First-principles data

r2SCAN meta-GGA gives SrZrGeO₅ [C2/c] a magnetization M of 0.00 μB/atom.
r2SCAN meta-GGA gives ScNb₂O₆ [P2₁/c] a calculated density of 5.08 g/cc, a formation energy with respect to competing phases of 45 meV/atom, an E_coh per atom of 6.88 eV/atom and a D(E_F) of 0.33 per eV per atom.
GGA-PBEsol gives LaAgIn₅ [P4/mmm] a computed band gap E_g of 0.00 eV.
AMSET without the carriers' screening of phonons (r2SCAN's bands fitted to HSE06's, with spin-orbit coupling) gives stannite Cu2CdSiTe4 [I-42m] a μ_h (AMSET, 300 K) of 210 cm²/(V s), a p-type PF_max (AMSET, 300 K) of 14.4 μW/(cm K²), a Seebeck coefficient calculated with AMSET at 300 K and a hole concentration of 10¹⁹ cm⁻³ of 253 μV K⁻¹, a peak p-type ZT at 300 K with an assumed lattice thermal conductivity of 0.34, a second-best-axis μ_p at 300 K computed with AMSET of 197 cm²/(V s) and a Fröhlich scattering rate for holes in the pristine material at 300 K of 19.0 per ps.
r2SCAN+rVV10 predicts that Zr2SeS5 [Pm] has a magnetization M of 0.00 μB/atom.
r2SCAN meta-GGA gives Mg₃Ge₉B₃₆C [R3m] a largest squared coupling factor of the longitudinal thickness mode of 6.1 %, a highest longitudinal piezoelectric charge constant of 6.4 pC/N, an e_33,max of 1.83 C/m², a max. clamped-film piezoelectric constant e31,f of 0.24 C/m², a highest longitudinal piezoelectric g constant of 34.7 mV m/N and a maximum piezoelectric energy-harvesting FOM (e31,f)²/(ε_0ε_r) of 0.3 GPa.
r2SCAN meta-GGA gives GdAlO₃ perovskite a phonon mean free path at which the normalized cumulative κ_L reaches 0.5 (BTE with r2SCAN, T = 300 K) of 82.9 nm and a fractional four-phonon contribution to the inverse lifetime of heat-carrying phonons at 300 K from Boltzmann transport theory at the r2SCAN level of 4.7 %.
Meep, on r2SCAN gives Nd5Co2O12 [C2/m] an extinction ratio of the wire-grid polariser at a wavelength of 365 nm of 8.8 dB and a wire grid polarizer transmission (365 nm) of 72 %.